W in Ag at 800 K; r2SCAN meta-GGA; free energy of segregation to grain boundaries: -0.023 eV; segregation energy at the deepest site: -0.082 eV; volume added per dissolved atom: -0.340 Å³
F in Al at 500 K; r2SCAN meta-GGA; free energy of segregation to grain boundaries: -0.723 eV; segregation energy at the deepest site: -0.688 eV; volume added per dissolved atom: 4.63 Å³
nickel in aluminum at 450 K; r2SCAN meta-GGA; free energy of segregation to grain boundaries: -0.629 eV; segregation energy at the deepest site: -0.988 eV; volume added per dissolved atom: -9.05 Å³
chlorine in silver at 650 K; r2SCAN meta-GGA; free energy of segregation to grain boundaries: -0.477 eV; segregation energy at the deepest site: -0.677 eV; volume added per dissolved atom: 6.50 Å³
Ge in Ag at 550 K; r2SCAN meta-GGA; free energy of segregation to grain boundaries: -0.235 eV; segregation energy at the deepest site: -0.431 eV; volume added per dissolved atom: 0.09 Å³
copper in silver at 700 K; r2SCAN meta-GGA; free energy of segregation to grain boundaries: -0.196 eV; segregation energy at the deepest site: -0.310 eV; volume added per dissolved atom: -5.38 Å³
Ge in Al at 850 K; r2SCAN meta-GGA; free energy of segregation to grain boundaries: -0.375 eV; segregation energy at the deepest site: -0.427 eV; volume added per dissolved atom: 1.99 Å³
indium in copper at 650 K; r2SCAN meta-GGA; free energy of segregation to grain boundaries: -0.561 eV; segregation energy at the deepest site: -0.925 eV; volume added per dissolved atom: 9.81 Å³